Simulation summary

HSE06 run on BaZn2As2 (space group P-3m1), +2% biaxial strain in the (0001) plane finished: computed smallest direct gap = 0.657 eV, median energy of the optical transitions = 3.699 eV
HSE06 run on InAlB2As4 (space group I-42m) finished: formation energy = 0.0 eV/atom